DFT results

Task: estimate the r²SCAN+rVV10 result for H adatom on clean m-HfO<sub>2</sub>(-111) (adsorbate density 0.76 nm^-2).
Answer: shortest bond length between an H atom of the adsorbate and an O atom of the surface 0.96 Å

Q: What does r²SCAN+rVV10 give for atomic H adsorbed on hydroxylated wurtzite ZnO(10-10), with 3.0 terminal OH, 3.0 bridging OH and 3.0 H2O per nm² (adsorbate density 0.75 nm^-2) (remark: a self-trapped state could be lower; the gap nearly closes, so it's sensitive to the cell and method)?
A: The shortest bond length between an H atom of the adsorbate and an O atom of the surface is 0.97 Å.

Task: estimate the r²SCAN+rVV10 result for atomic H adsorbed on fluorinated β-Ga2O3(010), with 2.9 terminal F and 8.7 bridging F per nm² (adsorbate density 0.73 nm^-2) (remark: a self-trapped state could be lower; the gap nearly closes, so it's sensitive to the cell and method; the surface is metastable, as it has a lower form).
Answer: shortest bond length between an H atom of the adsorbate and an O atom of the surface 0.97 Å

Task: estimate the r²SCAN+rVV10 result for atomic H adsorbed on hydroxylated anatase TiO2(001), with 4.7 terminal OH per nm² (adsorbate density 0.78 nm^-2) (remark: a self-trapped state could be lower; the gap nearly closes, so it's sensitive to the cell and method; the real surface's reconstruction is left out).
Answer: shortest bond length between an H atom of the adsorbate and an O atom of the surface 0.98 Å

Q: What does vdW-DF2 give for atomic H adsorbed on TiN(111), with a full layer of O in the places of the next N, and H on one O in three (adsorbate density 1.08 nm^-2) (remark: an idealized termination; at best metastable, as a reacted form is lower in r2SCAN+rVV10)?
A: The shortest bond length between an H atom of the adsorbate and an O atom of the surface is 0.97 Å.

Q: What does r²SCAN+rVV10 give for CF<sub>3</sub>COOH adsorbed on hydroxylated α-Al<sub>2</sub>O<sub>3</sub>(0001) with 15.3 × 10¹⁴ bridging OH per cm² (molecular adsorbate, areal density 0.73 nm⁻²) (remark: partly dissociated, with a bond stretched by over 18%)?
A: The shortest bond length between an H atom of the adsorbate and an O atom of the surface is 1.22 Å, the H-bond distance (shortest), adsorbate O-H donor, H···O acceptor is 1.22 Å, the largest change in O-H bond length on adsorption is 0.219 Å, the largest change in C-O bond length on adsorption is -0.057 Å and the largest change in C-F bond length on adsorption is 0.006 Å.

Q: What does r²SCAN+rVV10 give for HCl/AlN(10-10)-(OH,H) with one OH on every top Al and one H on every top N (coverage 1.08 per nm², reacted: split into Cl (unbound) and H (on O), 1 Cl-H bond opened) (remark: the surface is metastable, as it has a lower form)?
A: The shortest bond length between an H atom of the adsorbate and an O atom of the surface is 1.05 Å and the minimum H-bond length, surface O-H···Cl (H···acceptor distance) is 1.79 Å.

Q: What does r²SCAN+rVV10 give for atomic H adsorbed on amorphous InGaZnO4 with 6.9 OH per nm² (coverage 0.86 per nm²) (remark: a self-trapped state could be lower; the gap nearly closes, so it's sensitive to the cell and method; one small patch, and a learned potential made the glass; the surface is metastable, as it has a lower form; a bond of the surface opens)?
A: The shortest bond length between an H atom of the adsorbate and an O atom of the surface is 0.96 Å.